DFT-PBEsol predicts that the (110) facet of zinc blende AlP (11.6 Å film) has a surface energy γ of 0.99 J/m^2.